First-principles data

Cu2ZnSnSe4 [I-42m] was studied in r2SCAN, where its highest Gamma-point phonon wavenumber of the calculated cell equals 227.6 cm⁻¹.
Hf2MoCu [No. 225] was studied in PET-OMAD-S (machine-learned potential), where its enthalpy of formation equals -0.11 eV per atom.
Within PET-OMAD-S (machine-learned potential), Sr3Zn3BiAs2H3 [R3] is found to have an enthalpy of formation of -0.65 eV per atom.
HgPb2Cl4 [No. 12] was studied in HSE06, where its electron band mass equals 0.33 m_e.
Within PBEsol, β-Ga2O3 [C2/m] (-2.4% biaxial strain in the (100) plane) is found to have a lowest optical phonon frequency at Γ (imaginary shown as negative) of 99.08 cm⁻¹, a mean high-frequency relative permittivity of 4.122 and a mean long-wavelength refractive index of 2.030. Experiment gives unstrained Ga2O3 (C2/m) a refractive index of 1.88 (single crystal, at 980 nm, higher of two values). Experiment gives unstrained Ga2O3 (β, C2/m) an electronic permittivity of 3.57.
Within r2SCAN, TaZrB4 [No. 191] (remark: without LO-TO splitting) is found to have a highest-frequency Γ mode without LO–TO splitting of 797 cm⁻¹.
K2MgZn2Se4 [C2/m] was studied in r2SCAN (remark: doubtful), where its reciprocal of the direction-averaged inverse hole effective mass equals 1.026 m_e.
Cs2PtCl2Br2 [No. 25] was studied in HISS, where its bulk elastic modulus equals 10 GPa.
PtMn [No. 123] (+1.5% (110) biaxial strain) was studied in optB88-vdW, where its net magnetic moment μ equals 0.00 μ_B/atom.
Within MS-PBEl, MgHfSe3 [No. 148] is found to have a cell volume per atom of 24.2 Å^3/atom.
Within r2SCAN, pyrite-type MgO2 is found to have an enthalpy of formation of -1.94 eV per atom. In the lab, it shows a formation enthalpy of -622 kJ/mol (298 K).
Within r²SCAN-L, CsRb3Pb4Br12 [No. 6] (remark: doubtful: it includes the strain energy of another functional's geometry) is found to have an enthalpy of formation of -1.55 eV per atom.